Compound	Space group	System	Theory	Remark	Q at fixed vacancy concentration [eV]
OsAl	Pm$\bar{3}$m, no. 221	Li diffusing by the vacancy mechanism, on the Os sublattice, in a pair with one Os vacancy	r2SCAN	this method missed its lab check; an upper bound	2.65
ScAl	Pm$\bar{3}$m, no. 221	Mo diffusing by the vacancy mechanism, on the Al sublattice, in a pair with one Al vacancy	r2SCAN	this method missed its lab check; the whole cell distorts, so it may depend on the cell's size; an upper bound	3.07
RhSi	Pnma, no. 62	Ni diffusing by the vacancy mechanism, Rh sublattice, paired with V_Rh, lattice parameters b < a < c	RPBE on r2SCAN geometries	the same calculation in r2SCAN missed its lab check	2.37
TiSi	Pnma, no. 62	Ir diffusing by the vacancy mechanism, on the Si site, paired with a V_Si, axes b < c < a	PBEsol on r2SCAN geometries	the same calculation in r2SCAN missed its lab check; an upper bound	2.31
Nb4N3	I4/mmm	Ni migration by the vacancy mechanism, on Nb's site, paired with a vacancy of Nb	PBEsol on r2SCAN geometries	the same calculation in r2SCAN missed its lab check; a lower path may be missing	3.04
TiSi2	Cmcm	W migration by the vacancy mechanism, on Ti's site, paired with a vacancy of Ti, axes a < c < b	optB86b-vdW on r2SCAN geometries	the same calculation in r2SCAN missed its lab check; an upper bound	5.02
IrAl	Pm$\bar{3}$m, no. 221	Na diffusing by the vacancy mechanism, on the Al sublattice, in a pair with one Al vacancy	r2SCAN	this method missed its lab check; the ideal crystal is unstable in this method; may not be converged with the cell's size; an upper bound	2.85
AuAl$_2$	Fm$\bar{3}$m, no. 225	Sb diffusing by the vacancy mechanism, on the Al sublattice, in a pair with one Al vacancy	RPBE on r2SCAN geometries	the same calculation in r2SCAN missed its lab check	0.42
Nb2N	P-31m	Sc migration by the vacancy mechanism, on Nb's site, paired with a vacancy of Nb	RPBE on r2SCAN geometries	the same calculation in r2SCAN missed its lab check	3.04
Ti$_2$N	P4$_2$/mnm, no. 136	Ga diffusing by the vacancy mechanism, on the Ti sublattice, in a pair with one Ti vacancy	PBEsol on r2SCAN geometries	the same calculation in r2SCAN missed its lab check	1.89
Ta2N	P-31m	Cr migration by the vacancy mechanism, on Ta's site, paired with a vacancy of Ta	r2SCAN	this method missed its lab check	2.97
Mo$_3$Al	Pm$\bar{3}$n, no. 223	Sc diffusing by the vacancy mechanism, on the Mo sublattice, in a pair with one Mo vacancy	r2SCAN	this method missed its lab check; an upper bound	3.23
HfC	Fm$\bar{3}$m, no. 225	Au diffusing by the vacancy mechanism, on the Hf sublattice, in a pair with one Hf vacancy	optB86b-vdW on r2SCAN geometries	the same calculation in r2SCAN missed its lab check; an upper bound; a lower path may be missing	1.62
CuAl2	I4/mcm	Bi migration by the vacancy mechanism, on Al's site, paired with a vacancy of Al	optB86b-vdW on r2SCAN geometries	the same calculation in r2SCAN missed its lab check; an upper bound	0.38
VN	P-6m2	Sn migration by the vacancy mechanism, on V's site, paired with a vacancy of V	r2SCAN	this method missed its lab check; a structure wasn't relaxed in its final electronic state	1.89
Ru$_2$Al$_3$	I4/mmm, no. 139	Mn diffusing by the vacancy mechanism, on the Ru sublattice, in a pair with one Ru vacancy	PBEsol on r2SCAN geometries	the same calculation in r2SCAN missed its lab check; an upper bound	3.20
TaN	P$\bar{6}$m2, no. 187	Hf diffusing by the vacancy mechanism, on the Ta sublattice, in a pair with one Ta vacancy	PBEsol on r2SCAN geometries	the same calculation in r2SCAN missed its lab check	3.55
IrSi	Pnma, no. 62	Mg diffusing by the vacancy mechanism, Si sublattice, paired with V_Si, lattice parameters b < a < c	r2SCAN	this method missed its lab check; an upper bound	0.97
NbSi$_2$	P6$_2$22, no. 180	In diffusing by the vacancy mechanism, on the Si sublattice, in a pair with one Si vacancy	PBEsol on r2SCAN geometries	the same calculation in r2SCAN missed its lab check	0.70
TiN	Fm-3m	Bi migration by the vacancy mechanism, on Ti's site, paired with a vacancy of Ti	RPBE on r2SCAN geometries	the same calculation in r2SCAN missed its lab check	2.81
Mo$_3$Si	Pm$\bar{3}$n, no. 223	Na diffusing by the vacancy mechanism, on the Mo sublattice, in a pair with one Mo vacancy	optB86b-vdW on r2SCAN geometries	the same calculation in r2SCAN missed its lab check	2.37
MoN	Pnma, no. 62	Mg diffusing by the vacancy mechanism, on the Mo site, paired with a V_Mo, axes b < c < a	RPBE on r2SCAN geometries	the same calculation in r2SCAN missed its lab check; the perfect host can distort, which makes this less sure; a structure wasn't relaxed in its final electronic state	2.52
Pd$_2$Si	P$\bar{6}$2m, no. 189	Be diffusing by the vacancy mechanism, on the Pd sublattice, in a pair with one Pd vacancy	r2SCAN	this method missed its lab check; the whole cell distorts, so it may depend on the cell's size	0.87
ZrB2	P6/mmm	Cd migration by the vacancy mechanism, on Zr's site, paired with a vacancy of Zr	RPBE on r2SCAN geometries	the same calculation in r2SCAN missed its lab check; may not be converged with the cell's size	4.94
TiC	Fm$\bar{3}$m, no. 225	Fe diffusing by the vacancy mechanism, on the C sublattice, in a pair with one C vacancy	optB86b-vdW on r2SCAN geometries	the same calculation in r2SCAN missed its lab check; a lower path may be missing	1.89
TiTaN$_2$	I4$_1$/amd, no. 141	Mn diffusing by the vacancy mechanism, ordered alloy, substitutional on the N site, paired with a N vacancy	RPBE on r2SCAN geometries	the same calculation in r2SCAN missed its lab check; a lower path may be missing	1.47
NbC	Fm$\bar{3}$m, no. 225	K diffusing by the vacancy mechanism, on the Nb sublattice, in a pair with one Nb vacancy	r2SCAN	this method missed its lab check; may not be converged with the cell's size; an upper bound	3.91
MoC	P$\bar{6}$m2, no. 187	Zn diffusing by the vacancy mechanism, on the C sublattice, in a pair with one C vacancy	PBEsol on r2SCAN geometries	the same calculation in r2SCAN missed its lab check	1.65
MoP	P$\bar{6}$m2, no. 187	Pt diffusing by the vacancy mechanism, on the P sublattice, in a pair with one P vacancy	optB86b-vdW on r2SCAN geometries	the same calculation in r2SCAN missed its lab check	1.56
HfN	Fm-3m	Nb migration by the vacancy mechanism, on Hf's site, paired with a vacancy of Hf	PBEsol on r2SCAN geometries	the same calculation in r2SCAN missed its lab check	4.71
V2AlC	P63/mmc	Na migration by the vacancy mechanism, on Al's site, paired with a vacancy of Al	RPBE on r2SCAN geometries	the same calculation in r2SCAN missed its lab check	0.80
ZrSi$_2$	Cmcm, no. 63	Zn diffusing by the vacancy mechanism, Si-site substitution with a V_Si partner, c < a < b setting	RPBE on r2SCAN geometries	the same calculation in r2SCAN missed its lab check	1.33